Computed values

formula & space group & system & method & result \\
\hline
orthorhombic Ba$_{3}$SSe$_{2}$ & Immm & +4.5% shear strain between [001] and [100] & HSE06 hybrid DFT & mean distance to the nearest neighbour 3.182 Å; shortest distance from Se to its first shell of neighbours 3.217 Å; longest distance from Se to its first shell of neighbours 3.399 Å \\
Ir5Al7 & P3m1 & on the lattice of Ir5Co7 & DFT (PBEsol) & mean distance to the nearest neighbour 2.501 Å; mean distance from the Al site to its 12 nearest neighbours 2.586 Å \\
monoclinic RuBi$_{2}$O$_{6}$ & C2/m & +1.6% biaxial strain in the (100) plane, other dimensions held & r2SCAN meta-GGA & mean distance to the nearest neighbour 2.061 Å; shortest distance from Bi to its first shell of neighbours 2.317 Å; longest distance from Bi to its first shell of neighbours 2.748 Å \\
orthorhombic MnPtCo$_{3}$Ni$_{3}$ & Amm2 & on the lattice of MnFeCo3Ni3 & DFT (PBEsol) & mean distance to the nearest neighbour 2.425 Å; mean distance from the Pt site to its 12 nearest neighbours 2.479 Å \\